First-principles data

| crystal | symmetry | functional | remark | ΔH_mix relative to LaPt4Si (Cmmm) and LaCo4Si (Cmmm) [meV atom⁻¹] |
|---|---|---|---|---|
| La2Co7PtSi2 | C2/m | LDA | doubtful: it includes the strain energy of another functional's geometry | -44.36 |